Compound  Space group  Method  Remark  Result
La3Rh4Si4  Immm  r2SCAN  metallic, and in good metals electrons carry most of the heat  Pugh's ductility index (B/G) 2.46; longitudinal acoustic velocity 5.20 km s⁻¹; transverse sound velocity 2.67 km s⁻¹; v_m 2.99 km s⁻¹; characteristic Debye temperature Θ 330 K; lower limit of lattice thermal conductivity 0.81 W/m·K
Fe3NiPt12  P4/mmm, no. 123  r2SCAN  -  mean Bader atomic volume of iron 9.5 Å3; mean Bader atomic volume of nickel 10.1 Å3; mean Bader atomic volume of platinum 16.2 Å3